Compound  Case  Method  Remark  Adsorption energy for molecular (undissociated) adsorption, negative if favorable [eV]
amorphous HfO₂ with 6.7 OH/nm²  tris(cyclopentadienyl)lanthanum adsorbed on a full inhibitor layer of butanethiol (bound by BuSH + OH* → C4H9S* + H2O; 3.3 per nm²), 1.19 nm² supercell  HSE06-D3(BJ)//r²SCAN+rVV10  not checked against measurements; includes a rearrangement of the surface; one patch of a glass that a learned potential made  -1.20